{"formula": "tetragonal CuMg14AlO16", "sg": "P4/mmm", "xc": "r2SCAN meta-GGA", "abs(C_Q) for Al [MHz]": 10.8, "highest-frequency Al NQR line [MHz]": 3.23}